DFT results

formula; system; functional; remark; distance from Fe to C (the nearest C) [Å]; stretching force constant between Fe and C (the nearest C) [eV/Å²]; distance from Fe to C (the 2nd nearest C) [Å]; stretching force constant between Fe and C (the 2nd nearest C) [eV/Å²]; distance from Fe to C (the 3rd nearest C) [Å]; stretching force constant between Fe and C (the 3rd nearest C) [eV/Å²]
4H-SiC; Fe at an interstitial site (Fe(i)), 4H phase, charge q = 0, 2 unpaired spins; PBEsol; "from a small supercell, whose images affect the defect strongly; rough, as its distortion may be an artifact of one k-point"; 1.87; 11.2; 1.99; 9.5; 2.02; 11.3